[r2SCAN meta-GGA] Na2ZnPbSeS3 (Cm): frequency of the lowest Γ-point optical mode (negative values denote imaginary frequencies) = 55.08 1/cm
[r2SCAN meta-GGA] Na₂Rh (Fm3̄m, no. 225): frequency of the lowest Γ-point optical mode (negative values denote imaginary frequencies) = 138.8 1/cm
[HSE06 hybrid DFT] löllingite (iron diarsenide): frequency of the lowest Γ-point optical mode (negative values denote imaginary frequencies) = 138.2 1/cm
[PET-OMAD-S (machine-learned potential)] LiTiRhPb (F4̄3m, no. 216): frequency of the lowest Γ-point optical mode (negative values denote imaginary frequencies) = 162.0 1/cm, average lattice thermal conductivity at 300 K = 4.828 W/m·K, mean κ_lat of the monoisotopic crystal at T = 300 K = 4.869 W/m·K
[GGA-PBEsol] Zr₅MoSi₄ (P4/m, no. 83): frequency of the lowest Γ-point optical mode (negative values denote imaginary frequencies) = 121.2 1/cm, phonon resistivity ρ_ph perpendicular to c at T = 300 K = 17.92 μΩ cm, phonon contribution to the c-axis resistivity at 300 K = 19.94 μΩ cm, λ_e-ph = 0.206, electron mean free path at 300 K = 10.76 nm
[HSE06+D3] chloromagnesite (magnesium chloride): frequency of the lowest Γ-point optical mode (negative values denote imaginary frequencies) = 156.8 1/cm
[r2SCAN meta-GGA] Cd₂HgZn₃Te₆ (P3m1, no. 156): frequency of the lowest Γ-point optical mode (negative values denote imaginary frequencies) = 18.33 1/cm, average lattice thermal conductivity at 300 K = 2.184 W/m·K, phonon thermal conductivity κ_ph in the plane normal to c at 300 K = 2.593 W/m·K, mean κ_lat of the monoisotopic crystal at T = 300 K = 2.216 W/m·K
[r2SCAN meta-GGA] CdAl2 (Fm-3m): frequency of the lowest Γ-point optical mode (negative values denote imaginary frequencies) = 195.7 1/cm
[GFN1-xTB (tight binding)] In4AsP3 (Pm-3m): frequency of the lowest Γ-point optical mode (negative values denote imaginary frequencies) = 32.11 1/cm
[r2SCAN meta-GGA] Ta₂Li (P2₁/m, no. 11): frequency of the lowest Γ-point optical mode (negative values denote imaginary frequencies) = 54.45 1/cm
[GGA-PBEsol] Zr₃Ir₂RhAl₃ (P6̄2m, no. 189): frequency of the lowest Γ-point optical mode (negative values denote imaginary frequencies) = 110.5 1/cm
[GGA-PBEsol] Na₂AsPS₄ (P1, no. 1): frequency of the lowest Γ-point optical mode (negative values denote imaginary frequencies) = 57.00 1/cm, average high-frequency dielectric constant = 5.752, orientationally averaged refractive index in the long-wavelength limit = 2.398